Computed values

In-doped wurtzite GaN with In on 50% of cation sites (zero stress, one Ga24In24N48 special quasirandom structure (SQS)) was studied in DFT (PBEsol) (remark: not checked against measurements; the gap is narrow, which makes responses unsure), where its longitudinal acoustic velocity along c (open circuit) equals 6.63 km/s.
A tin substitutional paired with a nitrogen interstitial in Si (charge +1, Cs symmetry, local vibrational mode: the 2nd highest of 3) was studied in r2SCAN meta-GGA (remark: the structure may be metastable in r2SCAN), where its wave number within the harmonic approximation equals 796 1/cm, its harmonic vibrational frequency (64-site supercell, single k-point) equals 810 1/cm and its harmonic frequency ω with nitrogen-15 substituted for the defect's nitrogen-14 atom equals 777 1/cm.
gaseous AlH2(hfac) (hfac: hexafluoroacetylacetonate) was studied in PBE0-D3(BJ), where its aluminum-hydrogen bond length (central atom to ligand atom) equals 1.576 Å, its aluminum-oxygen bond length (central atom to ligand atom) equals 1.863 Å, its IAO partial charge of the central Al atom equals 0.94 e and its Bader charge on the central Al equals 2.37 e.
Within r2SCAN meta-GGA, Hf0.5Zr0.5O2 in the polar orthorhombic Pca2_1 structure with Gd replacing 12.5% and Ge replacing 6.25% of the cations, charge-balanced by vacancies on 3.12% of the O sites (zero stress, one Hf13Zr13Gd4Ge2O62 special quasirandom structure (SQS)) is found to have a direction-averaged clamped-strain static permittivity of 24.2, a clamped static relative permittivity along a (long axis) of 21.2, a static dielectric tensor component ε22 at constant strain of 25.4 and a polar-axis (c) static dielectric constant, strain-clamped of 25.8.
Within HISS, ruthenium on the aluminum site in α-Al2O3 (N↑ − N↓ equivalent to 1 μB at q = -4 and 0 μB at q = -5) (remark: one charge is never the lowest (negative U); an unsure charge correction; such values missed their lab check) is found to have a PL FWHM (0 K, hole capture, initial charge -5) of 0.69 eV.
cyclo[CH2CH2CH2CHCHCH]* → chd* + H* on Ru(0001) (chd: 1,3-cyclohexadiene) was studied in RPBE//rev-vdW-DF2, where its activation barrier relative to the adsorbed reactant equals 0.61 eV.
the gas-phase reaction InCp + H2O → In(OH) + CpH was studied in ωB97M(2)//PBE0-D3(BJ) (remark: not checked against measurements), where its reaction enthalpy at 298 K equals 73.4 kJ/mol.
Within a collision-limit estimate on ωB97M-V//PBE0-D3(BJ), the gas-phase reaction Hf(MeCp)(NMe2)3 → Hf(MeCp)(NMe2)2 + NMe2 (remark: not checked against measurements) is found to have a log10 of an upper bound on the high-pressure rate constant in s⁻¹ at 200 °C of -21.3, a log10 of an upper bound on the high-pressure rate constant in s⁻¹ at 300 °C of -14.1 and a log10 of an upper bound on the high-pressure rate constant in s⁻¹ at 400 °C of -9.0.
Within TASK, interstitial oxygen near the interface between amorphous SiO2 and the underlying amorphous InGaZnO4 (0.4 Å into the amorphous InGaZnO4 from interface 2, bonded to 1 O + 1 Si at charge +1, bonded to 1 Si + 1 Zn at charge -2) (remark: one site in one model; shallow levels aren't counted; the defect moves or rebonds away from this site) is found to have a stable charge state q at EF = EV (amorphous InGaZnO4) of 0.00 e and a thermodynamically stable charge state for EF at the a-InGaZnO4 CBM of -2 e.
tetragonal (P42/nmc) ZrO2 with uncompensated vacancies on 3.12% of the O sites (stress-free, Zr32O62 cell) was studied in HSE06 hybrid DFT (remark: not checked against measurements), where its tr(ε∞)/3 equals 5.14.
An O atom (bonded to 3 In and 1 Zn; to 2 In and 2 Zn without the defect; 3.84 Å from the defect) at an O vacancy holding one H (charge +1; as H on metal; the missing O was bonded to 1 In and 3 Zn; nearest metals Zn at 1.6 Å, Zn at 2.3 Å, In at 2.3 Å, Zn at 2.9 Å and Zn at 3.6 Å) in amorphous In-Zn oxide (In:Zn = 1:2) was studied in r2SCAN meta-GGA (remark: such values missed their lab check; a learned potential made the glass; includes a lasting rearrangement of the glass), where its ¹⁷O QCC (C_Q) equals 2.18 MHz and its asymmetry parameter of the nuclear quadrupole interaction equals 0.56.
The reaction pyridine → C5H4N* + H* (by C-H scission) on amorphous WO3 with an OH density of 4.1 nm⁻², as a model of native W oxide (surface cell area 1.46 nm²) was studied in r2SCAN+rVV10 (remark: this method missed its lab check on barriers; a lower path may exist; one patch of a glass that a learned potential made), where its activation energy from the adsorbed state equals 2.72 eV and its transition-state energy referenced to the reactants at infinite separation equals 1.50 eV.
Within HSE06 hybrid DFT, Al on Hf's site next to interstitial H in monoclinic HfO2 in P21/c (net spin 1 μB at charge -1 and 0 μB at charge -2, in a metastable form at charge -2) (remark: one charge is never the lowest (negative U); a lower electronic state was found; one charge would lose its carrier to a band; depends on the cell's size; such energies were too low in their lab check) is found to have a vertical excitation energy from the defect level to the CBM, initial charge state -2 of 0.76 eV.
Within r2SCAN ΔSCF, an In atom (neighbours O at 2.06, 2.13, 2.13, 2.23 and 2.51 Å; H at 1.79 Å; nearest metal In at 3.16 Å; 1.79 Å from the defect) at interstitial H (charge -1; as H on metal; nearest metals In at 1.8 Å, In at 1.9 Å, In at 2.8 Å, In at 2.9 Å and In at 3.5 Å) in amorphous In2O3 (remark: not checked against measurements; a learned potential made the glass; usually not the lowest form at this charge; without the cell's charged background, about 0.2 eV higher per unit of positive charge) is found to have an In 3d core-level binding energy shift relative to the In average in the defect-free film of -0.26 eV.
Within PBEsol on HSE06 geometries, tungsten on the indium site paired with the zinc vacancy in monoclinic InGaZnO4 in P2/m, #10 (Ga and Zn ordered in rows, charge +2, spin 1/2, on the In site with 6 O at a mean 2.19 Å, about C1 symmetry, nucleus: Ga with 5 O at 1.87 to 2.18 Å, 1.87 Å from the atom with the most spin) (remark: not fully relaxed; the isotropic part lacks core polarization) is found to have a ⁶⁹Ga isotropic hyperfine coupling of -90.0 MHz and a ⁶⁹Ga anisotropic hyperfine parameter b (A∥ = a + 2b) of -0.47 MHz.
An iron interstitial in monoclinic GaAl7N8 in Cm, #8 (ordered alloy) was studied in r2SCAN with HSE06 band edges (remark: a lower state may be missing; less sure for a partly filled d or f shell; the host's gap may be too narrow), where its charge-state transition level (2+/+) referenced to the VBM equals 2.33 eV, its charge-state transition level (2+/+) under the CBM equals 2.90 eV, its charge-state transition level (+/0) referenced to the VBM equals 3.60 eV, its charge-state transition level (+/0) under the CBM equals 1.63 eV, its charge-state transition level (0/−) referenced to the VBM equals 5.00 eV and its charge-state transition level (0/−) under the CBM equals 0.23 eV.